Simulation summary

Formula; Symmetry; Theory; Mean Bader basin volume (Y) [Å³]; Mean Bader basin volume (Pd) [Å³]; Mean Bader basin volume (Zn) [Å³]
Y7Pd2Zn; P4/mbm; DFT-r2SCAN; 23.3; 35.0; 36.1